DFT results

Q: What does DFT-PBE give for a (11-20)-oriented surface of ordered Mg₀.₂Cd₀.₈Se (space group #160) (film thickness 6.5 Å)?
A: The surface energy per unit area is 0.32 J/m2.

Q: What does DFT-r2SCAN give for a (010)-oriented surface of ordered Sc₀.₅In₀.₅N (space group #12) (film thickness 8.1 Å)?
A: The CBM depth below vacuum is 4.07 eV.

Q: What does DFT-PBEsol give for ordered Si₁.₅Ge₁.₅N₄ (space group #166)?
A: The effective mass of electrons is 0.32 m₀.

Q: What does DFT-PBEsol give for Al₇MgP₈ (space group #115) (far configuration) (remark: doubtful: the moment doesn't fit the electron count, so bands are partly filled on this k-mesh)?
A: The net spin magnetic moment per cell is 0.887 Bohr magnetons and the maximum atom-resolved spin moment is 0.044 Bohr magnetons.

Task: estimate the DFT-PBEsol result for Zn₃SnO₄ (space group #8).
Answer: ΔH_f -1.36 eV atom⁻¹

Task: estimate the WC result for Nb2InC MAX phase (space group P63/mmc).
Answer: average DOS within approximately ±0.4 eV of the Fermi level 0.452 states/eV per atom

Measurements on CoSi2 (Fm-3m) find a work function of 4.62 eV (polycrystal).
Q: What does DFT-PBE give for a (110)-oriented surface of CaF2-type CoSi₂ (film thickness 15.0 Å)?
A: The E_vac − E_F is 4.96 eV.

Task: estimate the DFT (LDA) result for AlNbN₂ (space group #164).
Answer: mean atomic volume 9.3 Å^3/atom

Q: What does DFT (LDA) give for a neutral In antisite on the P site (next to 4 In) in ordered In₀.₅Al₀.₅P₀.₅As₀.₅ (space group #156) (36-site supercell) (remark: doubtful: the moment doesn't fit the electron count, so bands are partly filled on this k-mesh)?
A: The calculated E_LUMO − E_HOMO is 0.000 eV.

Task: estimate the PET-OMat-S (machine-learned potential) result for a neutral Al interstitial in AlInYN₃ (space group #156) (pure-element reservoirs, 24-atom supercell).
Answer: formation enthalpy 4.42 eV

Task: estimate the DFT-PBE result for a free-standing 2D crystal of Sn₂NBr.
Answer: calculated band gap 0.68 eV

In experiments on the (110) surface of InSb (F-43m), the electron affinity is 4.59 eV (single crystal, (110) face, photoelectric threshold minus gap).
Q: What does DFT-PBEsol give for a (110)-oriented surface of zinc-blende InSb (film thickness 11.5 Å)?
A: The CBM depth below vacuum is 3.98 eV.

Task: estimate the optB88-vdW result for a slab model of the (110) surface of Pd (~8 Å thick, outermost Pd replaced by Cu).
Answer: E_vac − E_F 5.03 eV

Q: What does DFT (LDA) give for CrPt3Se8 (space group P2/m) (remark: doubtful: it includes the strain energy of another functional's geometry)?
A: The ΔH_f is -0.37 eV atom⁻¹.

Experiment gives ZnS (phase not stated) an electron affinity of 3.82 eV (300 K).
Q: What does DFT-PBE give for the (10-10) surface of 4H-ZnS (space group P63mc) (10.0 Å film)?
A: The CBM depth below vacuum is 3.95 eV.

Task: estimate the DFT-r2SCAN result for a sheet of CrSeTe (space group P3m1) (3 layers).
Answer: net magnetic moment μ 0.81 Bohr magnetons per atom

Task: estimate the DFT-PBEsol result for a (100)-oriented surface of TaScO₄ (space group #65) (film thickness 13.3 Å).
Answer: surface energy per unit area 1.79 J/m2

Task: estimate the DFT-PBEsol result for Sb4SeS2Te3 (space group Cm).
Answer: average DOS within approximately ±0.4 eV of the Fermi level 0.306 states/eV per atom

Q: What does DFT-HSE06 give for a slab model of the (001) surface of ZrO₂ (~8 Å thick, outermost O replaced by S)?
A: The calculated min. direct gap is 2.745 eV.

Q: What does vdW-DF2 give for CrCuS₂ (space group #160)?
A: The net magnetic moment μ is 0.75 Bohr magnetons per atom.

Task: estimate the DFT (LDA) result for neutral interstitial H in rutile GeO₂ (space group #136) (24-atom supercell, Ge-rich conditions) (remark: doubtful: it includes the strain energy of another functional's geometry).
Answer: formation enthalpy 1.26 eV

Q: What does DFT (LDA) give for a free-standing 2D crystal of ordered Zr₀.₇₅Hf₀.₂₅Se₂ (remark: doubtful)?
A: The ionization potential (IP) is 5.96 eV.

Q: What does DFT-PBEsol give for a (100)-oriented surface of NiPtSi₂ (space group #31) (film thickness 7.0 Å)?
A: The E_vac − E_F is 4.93 eV.

Task: estimate the DFT-PBEsol result for the neutral Fe vacancy (next to 4 Fe and 4 Mn) in Fe₃Mn (space group #123) (32-site supercell).
Answer: average outward displacement of the defect's nearest neighbors -0.061 Å and max. displacement of host atoms 0.062 Å

Q: What does DFT-HSE06 give for a (010)-oriented surface of sinoite (Si₂N₂O) (film thickness 11.1 Å)?
A: The CBM depth below vacuum is 3.06 eV.

Q: What does DFT (LDA) give for a (11-20)-oriented surface of ordered Mg₀.₇₅Zn₀.₂₅O (space group #166) (film thickness 7.5 Å) (remark: doubtful: it includes the strain energy of another functional's geometry)?
A: The surface energy per unit area is 2.37 J/m2.

Task: estimate the PW91 result for a (001)-oriented surface of Mo₂W (space group #69) (film thickness 20.0 Å).
Answer: surface energy per unit area 2.92 J/m2

Task: estimate the revPBE result for a (10-10)-oriented surface of MoGe (space group #191) (film thickness 15.6 Å) (remark: doubtful: it includes the strain energy of another functional's geometry).
Answer: surface energy per unit area 1.56 J/m2

Q: What does DFT-r2SCAN give for ordered Hf₀.₂₅Zr₀.₂₅Ti₀.₅W₂ (space group #156)?
A: The average DOS within approximately ±0.4 eV of the Fermi level is 0.507 states/eV per atom.

Experimentally, Si3N4 (amorphous) has an electron affinity of 2.1 eV.
Q: What does DFT (LDA) give for a (0001)-oriented surface of beta-Si₃N₄ (film thickness 4.4 Å)?
A: The CBM depth below vacuum is 4.85 eV.

Task: estimate the SevenNet-l3i5 (machine-learned potential) result for Si on the N site (site 1 of 3) in Al₂NP (space group #156) (1-in-9 replacement).
Answer: substitutional energy 3.13 eV

Q: What does DFT-PBEsol give for a (11-20)-oriented surface of Sn₂Ag₂Co (space group #187) (film thickness 8.8 Å)?
A: The surface energy per unit area is 1.04 J/m2.